Calculations on LiAgIn2Se4 in I-4, tetragonal ((100) in-plane biaxial strain of -1%) with HSE06 yield a lattice constant c of 11.67 Å, a density of 5.054 g/cm³, a mean distance to the nearest neighbour of 2.581 Å, a shortest distance from In to its first shell of neighbours of 2.593 Å, a longest distance from In to its first shell of neighbours of 2.597 Å and a strain normal to the (100) plane of 1.287 %.
With r2SCAN, we obtain for V3Al2C2N3 in R3m, rhombohedral ((10-10) in-plane biaxial strain of -3%) a lattice constant c of 34.87 Å, a density of 5.448 g/cm³, a mean distance to the nearest neighbour of 1.992 Å, a shortest distance from C to its first shell of neighbours of 1.986 Å, a longest distance from C to its first shell of neighbours of 2.067 Å and a strain normal to the (10-10) plane of 1.739 %.
With HSE06, we obtain for Li4Sr4Bi3Sb in I4mm, tetragonal (uniaxial strain ε = +1.5% along [100]) a lattice constant c of 14.90 Å, a density of 5.364 g/cm³, a mean distance to the nearest neighbour of 3.070 Å, a shortest distance from Sb to its first shell of neighbours of 2.896 Å, a longest distance from Sb to its first shell of neighbours of 2.896 Å and a mean transverse strain of -0.378 %.
With PBEsol, we obtain for CaReF6 in R-3, rhombohedral (uniaxial strain ε = -0.8% along [0001]) a lattice constant c of 14.48 Å, a mean distance to the nearest neighbour of 1.988 Å, a shortest distance from F to its first shell of neighbours of 1.952 Å and a longest distance from F to its first shell of neighbours of 1.952 Å.
Measurements on unstrained Cu2HgGeS4 (stannite, I-42m) find a = 5.49, c = 10.55 Å (300 K). Measurements on unstrained Cu2HgGeS4 (tetragonal, low-temperature modification, I-42m) find a density of 5.5339 g/cm³ (X-ray density). With HSE06, we obtain for stannite Cu2HgGeS4 ((100) in-plane biaxial strain of -1%) a lattice constant c of 10.49 Å, a density of 5.481 g/cm³, a mean distance to the nearest neighbour of 2.298 Å, a shortest distance from Hg to its first shell of neighbours of 2.558 Å, a longest distance from Hg to its first shell of neighbours of 2.558 Å and a strain normal to the (100) plane of 1.219 %.
Calculations on Ti4Ni5Ga in P4/mmm, tetragonal with r2SCAN (remark: doubtful) yield a lattice constant c of 14.65 Å.
With r2SCAN, we obtain for Pt3Cu4 in R3m, rhombohedral ((10-10) in-plane biaxial strain of +1.5%) a lattice constant c of 45.38 Å, a density of 14.58 g/cm³, a mean distance to the nearest neighbour of 2.604 Å, a shortest distance from Pt to its first shell of neighbours of 2.650 Å, a longest distance from Pt to its first shell of neighbours of 2.935 Å and a strain normal to the (10-10) plane of -1.192 %.
With r2SCAN, we obtain for WRhNi2 in I4/mmm, tetragonal ((100) in-plane biaxial strain of -1%) a lattice constant c of 7.397 Å, a density of 13.53 g/cm³, a mean distance to the nearest neighbour of 2.585 Å, a shortest distance from W to its first shell of neighbours of 2.583 Å, a longest distance from W to its first shell of neighbours of 2.622 Å and a strain normal to the (100) plane of 1.226 %.
Calculations on ZrGeO4 in Cm with r2SCAN (remark: doubtful: two programs disagree under PBEsol) yield a lattice constant c of 6.945 Å.
Experimentally, unstrained Ni3N (hexagonal, P6322) has a = 4.616, c = 4.298 Å and a density of 7.66 g/cm³. Calculations on epsilon-Ni3N ((10-10) in-plane biaxial strain of +1%) with r2SCAN yield a lattice constant c of 4.284 Å, a density of 8.145 g/cm³, a mean distance to the nearest neighbour of 1.865 Å, a shortest distance from Ni to its first shell of neighbours of 1.865 Å, a longest distance from Ni to its first shell of neighbours of 1.875 Å and a strain normal to the (10-10) plane of -1.058 %.
With HSE06, we obtain for LiAlSe2 in I-42d, tetragonal (uniaxial strain ε = -1.6% along [100]) a lattice constant c of 10.86 Å, a density of 3.461 g/cm³, a mean distance to the nearest neighbour of 2.430 Å, a shortest distance from Li to its first shell of neighbours of 2.544 Å, a longest distance from Li to its first shell of neighbours of 2.545 Å and a mean transverse strain of 0.541 %.
With r2SCAN, we obtain for Ti2Ag5 in I4/mmm, tetragonal (uniaxial strain ε = -0.75% along [100]) a lattice constant c of 28.91 Å, a density of 8.770 g/cm³, a mean distance to the nearest neighbour of 2.851 Å, a shortest distance from Ag to its first shell of neighbours of 2.877 Å, a longest distance from Ag to its first shell of neighbours of 2.940 Å and a mean transverse strain of 0.291 %.